Simulation summary

the surface reaction CH3* + O* ⟶ CH2* + OH* on the Rh(100) slab was studied in optB88-vdW//rev-vdW-DF2 (remark: the same calculation in rev-vdW-DF2 missed its lab check), where its activation barrier with respect to the separately adsorbed reactants equals 1.00 eV.

Within rev-vdW-DF2, the reaction RuCp2* + O* → Ru(cyclo[CCHCHCHCH])(Cp)* + OH* on Ru(0001) precovered with 10.1 O per nm² (supercell area of 1.59 nm²) (remark: this method missed its lab check on clean surfaces' barriers; the barrier may be too high, as the path starts above the reactants' lowest state) is found to have an activation barrier with respect to the separately adsorbed reactants of 1.40 eV.

Within RPBE//rev-vdW-DF2, cyclo[C(CH2CH)CHCHCHCH]* + O* → cyclo[C(CH2C)CHCHCHCH]* + OH* on Ir(100) (remark: a lower minimum lies just before the saddle) is found to have an activation barrier with respect to the separately adsorbed reactants of 0.55 eV.

the surface reaction CH3OH* + I* ⟶ CH3O* + HI* on the Mo(111) slab was studied in RPBE//rev-vdW-DF2 (remark: the top lies below the separated reactants or products), where its activation barrier with respect to the separately adsorbed reactants equals 1.35 eV.